Calculated properties

compound & system & functional & polarization contrast ratio of the wire grid at a wavelength of 275 nm [dB] & transmittance of the wire-grid polarizer at 275 nm [%] \\
\hline
ordoñezite (zinc antimonate) & gap: HSE06, wavelength: 275, period: 100, width: 30, height: 150 & Meep, on r2SCAN with the gap of HSE06 & 3.5 & 87 \\